| Crystal | Space group | Case | Functional | Remark | μ_e ∥ c in a uniaxial crystal [cm2/V·s] |
|---|---|---|---|---|---|
| Al₃AsP₂ | I4̄m2 | carriers: electrons | PBEsol, with HSE06's band energies | not converged | 550 |
| YAg₃Te₃ | R3̄ | - | PBEsol, with HSE06's band energies | not converged | 310 |